Simulation summary

Ag<sub>5</sub>Pt<sub>2</sub> in C2/m / EAM (force field) / Hill-averaged shear modulus G<sub>H</sub> 41.54 GPa / VRH-averaged elastic modulus E 112.6 GPa / Poisson's ratio from the Hill-averaged bulk and shear moduli 0.356 / polycrystalline P-wave velocity 3.658 km s⁻¹ / v<sub>t</sub> (polycrystal) 1.730 km s⁻¹ / θ<sub>D</sub> from elastic constants 230.6 K
Al<sub>3</sub>Cu<sub>2</sub>Ir<sub>2</sub>Ru<sub>3</sub> in P-1 / vdW-DF3-opt2 / electronic DOS in a window of about ±0.4 eV centered on the Fermi energy 0.897 states/eV per atom